DFT results

compound & symmetry & functional & result \\
\hline
RbHg2AlSe4 & I222 & r2SCAN+rVV10 shifted to the HSE06 gap & refractive index along the a axis at 589 nm 2.86; index of refraction along b at a wavelength of 589 nm 2.62; index of refraction along c at a wavelength of 589 nm 2.31 \\
Ti3SBr7 & P3m1 & r2SCAN+U+rVV10 shifted to the HSE06 gap & RI at 589 nm (polarization ⊥ c) 2.47; index of refraction along c at a wavelength of 589 nm 2.20 \\